First-principles data

[HSE06] near-interfacial O_i defect in an a-HfO2/a-Al2O3 stack, depth of 1.5 Å in amorphous Al2O3 from interface 1, 2 O neighbor(s) in charge state +2, 2 Al and 1 Hf neighbor(s) in charge state -2 (remark: one site in one model; shallow levels aren't counted): energetically favored charge state with the Fermi level at the top of the valence band of amorphous HfO2 = 2 e, stable defect charge for the Fermi level at the bottom of the conduction band of amorphous HfO2 = -2 e
[HSE06] V_O–2H complex near the interface of a-HfO2 on a-SiO2, 2.0 Å into the a-HfO2 from interface 1 (remark: one site in one model; shallow levels aren't counted; the passivant doesn't stay bonded at the defect; the defect moves or rebonds away from this site): energetically favored charge state with the Fermi level at the top of the valence band of amorphous HfO2 = 4 e, stable defect charge for the Fermi level at the bottom of the conduction band of amorphous HfO2 = 0.00 e